DFT results

cubic Mo2Ni in Fm-3m by DFT-PBEsol => volume per atom 15.3 A^3/atom